Formula & Case & Method & Remark & ⁶³Cu quadrupole coupling constant C$_Q$ [MHz] & Nuclear quadrupole coupling asymmetry η \\
\hline
baddeleyite-type HfO$_2$ & Si at the Hf position paired with interstitial Cu ($\mathrm{Si_{Hf}}$–$\mathrm{Cu_{i}}$), charge 0, spin 1/2, about C1 symmetry, nucleus: Cu with 5 O at 2.02 to 2.23 Å, 1 Si at 2.16 Å and 2 Hf at 2.71 to 2.81 Å, part of the defect and with the most spin & HSE06 & not checked against measurements & -58.2 & 0.25 \\